At the PBE level, a (11-20)-oriented surface of Nb2CN (space group P3m1, #156) (6.6 Å film) shows a mean NN distance of 1.990 Å, a film thickness measured between the outermost atomic centers of 4.983 Å and a shortest interatomic distance d_min of 1.952 Å.
At the PBE level, a (11-20)-oriented surface of ordered Mg0.5Zn0.5O (space group P3m1, #156) (8.2 Å film) shows a γ_surf of 1.11 J/m2.
At the rev-vdW-DF2 level, a neutral interstitial H atom in 2H-molybdenum ditelluride (24-atom cell) shows a maximum host-atom displacement of 0.083 Å.
According to PBEsol, Be3ZnTe4 (space group R3m) has a lattice parameter a of 4.050 Å and a c of 39.78 Å.
According to rVV10, matlockite-type bismuth oxybromide has an E_form of -1.38 eV/atom. Experimentally, it has a formation enthalpy of -297 kJ/mol.
According to PBEsol, a (1 0 0)-oriented surface of ThBi2 (space group P4/nmm, #129) (4.5 Å film) has a γ_surf of 0.84 J/m2.
According to r2SCAN, Fe3NiP2 (space group Pmn2_1, #31) has a magnetization M of 0.70 μ_B/atom.
At the r2SCAN level, Ge on the P site in aluminum thiophosphate (space group I-4, #82) (12.5% Ge) shows a net spin magnetisation per cell of 0.998 μB and a largest atomic spin magnetic moment of 0.095 μB.